Crystal, System, Theory, Remark, Free-surface segregation energy from a substitutional site in bulk Ru (negative if bound) (solute at its most stable site on either fracture surface) [eV]
W at the (21-31) twin boundary in hcp Ru, one solute atom per 0.93 nm², r2SCAN, not checked against measurements; the host has moments that may be an artifact, -0.34